Simulation summary

Pt2Pd3Cu (P4/mmm) | EAM (force field) | V/N 14 Å3/atom
rhombohedral CuBiSeTe (R$\bar{3}$m) | rev-vdW-DF2 | V/N 27 Å3/atom
orthorhombic K$_2$TlCl$_3$ (Immm) | HSE06 | V/N 33 Å3/atom
monoclinic In$_3$GaAsSb$_3$ (Cm) | r2SCAN | V/N 32 Å3/atom
triclinic Ba$_2$PdPtS$_{12}$ (P$\bar{1}$) | PBEsol | V/N 28 Å3/atom
tetragonal Y$_4$BiP$_3$S$_4$ (I$\bar{4}$2m) | SG4 | V/N 20 Å3/atom
trigonal NiHf (P31m) | MACE-MPA-0 (machine-learned potential) | V/N 16 Å3/atom
hexagonal Ni$_2$Sn$_3$ (P6$_3$/mmc) | PBEsol | V/N 18 Å3/atom
Tl2CdGeSe4 (I-42m) | MACE-MPA-0 (machine-learned potential) | V/N 29 Å3/atom
rhombohedral KMg$_4$Bi$_3$ (R$\bar{3}$m) | PBEsol | V/N 32 Å3/atom
orthorhombic ordered PbSe$_{0.5}$Te$_{0.5}$ (Pmn2$_1$) | r2SCAN | V/N 33 Å3/atom
orthorhombic PtPd$_5$GeSi$_2$ (Amm2) | SevenNet-l3i5 (machine-learned potential) | V/N 15 Å3/atom